DFT results

We ran r²SCAN+rVV10 on the reaction Ta(NMe2)5 → Ta(NMe2)4* + NMe2* (Ta(NMe2)5 = pentakis(dimethylamido)tantalum) at a full inhibitor layer of aniline (bound by aniline → C6H6N* + ½ H2; 2.7 per nm²) on bare W(110) (1.48 nm² cell) and found that its Bader charge of the reacting W atom at the transition state is 0.30 e, its Bader charge of the reacting Ta atom at the transition state is 2.50 e and its Bader charge of the reacting N atom at the transition state is -1.16 e.